Simulation summary

## SiO₂ (amorphous), one NO molecule
transition-state theory on r²SCAN+rVV10 results
remark: not checked against measurements; a learned potential made the glass; the search can miss sites where the gas takes an electron or reacts; uncertain by an order of magnitude or more; a real film may be far more permeable
dilute-gas permeability at 25 °C (log10 of the value in mol/(m s Pa), median of 5 cells): -24.8
dilute-gas permeability at 200 °C (log10 of the value in mol/(m s Pa), median of 5 cells): -21.3
dilute-gas permeability at 400 °C (log10 of the value in mol/(m s Pa), median of 5 cells): -19.5
dilute-gas permeability at 900 °C (log10 of the value in mol/(m s Pa), median of 5 cells): -17.5

## H-free amorphous silicon oxycarbide with 9 at.% C (Si₄₂C₁₀O₆₄ model), one Xe atom
transition-state theory on PBE0-D3(BJ) on r²SCAN+rVV10 geometries results
remark: not checked against measurements; the glass is a bond-switching model; uncertain by an order of magnitude or more; a real film may be far more permeable; in some cells the top is approximate, as no saddle converged
dilute-gas permeability at 200 °C (log10 of the value in mol/(m s Pa), median of 5 cells): -34.8
dilute-gas permeability at 400 °C (log10 of the value in mol/(m s Pa), median of 5 cells): -28.7
dilute-gas permeability at 900 °C (log10 of the value in mol/(m s Pa), median of 5 cells): -22.5

## OSG (SiCOH) with two methyl groups per three Si atoms (modeled as Si₂₇C₁₈O₄₅H₅₄), one Xe atom
transition-state theory on r²SCAN on r²SCAN+rVV10 geometries results
remark: not checked against measurements; the glass is a bond-switching model; uncertain by an order of magnitude or more; a real film may be far more permeable; in some cells the top is approximate, as no saddle converged, or one of the path's saddles is unconfirmed, so the barrier may be too low, or a lower path may be missing
dilute-gas permeability at 25 °C (log10 of the value in mol/(m s Pa), median of 5 cells): -27.0
dilute-gas permeability at 200 °C (log10 of the value in mol/(m s Pa), median of 5 cells): -22.2
dilute-gas permeability at 400 °C (log10 of the value in mol/(m s Pa), median of 5 cells): -19.7

## organosilicate glass (SiCOH) with 25% of the bridging O atoms replaced by CH₂ (Si₃₂C₁₆O₄₈H₃₂ supercell), one Cl2 molecule, at one cell's bottleneck, in a ring of 8 Si, 1 C and 7 O atoms, centred 1.45 Å from the nearest atom of the undisturbed glass, closest contact Cl to H 2.40 Å
transition-state theory on r²SCAN+rVV10 results
remark: not checked against measurements; the glass is a bond-switching model; may hold only below about 10^4 Pa; for the intact gas, which may also react with the glass; uncertain by an order of magnitude or more; a real film may be far more permeable
common logarithm of that cell's permeation coefficient in mol/(m s Pa) for a dilute gas at 25 °C: -29.4

## non-crystalline SiO₂ with 1 mol of OH per 6 mol of Si (simulation cell Si₃₆O₇₅H₆), one HCl molecule
transition-state theory on PBE0-D3(BJ) on r²SCAN+rVV10 geometries results
remark: not checked against measurements; the glass is a bond-switching model; uncertain by an order of magnitude or more; a real film may be far more permeable; in some cells the top is approximate, as no saddle converged, or a lower path may be missing
dilute-gas permeability at 200 °C (log10 of the value in mol/(m s Pa), median of 5 cells): -24.1
dilute-gas permeability at 400 °C (log10 of the value in mol/(m s Pa), median of 5 cells): -21.5